{"formula": "Cs2K2TiTe4", "sg": "C222", "xc": "DFT (LDA)", "volume per atom [Å³ per atom]": 45.9}
{"formula": "AgBiOSe", "sg": "P4/nmm", "xc": "MACE-MPA-0+D3(BJ) (machine-learned potential)", "volume per atom [Å³ per atom]": 18.7}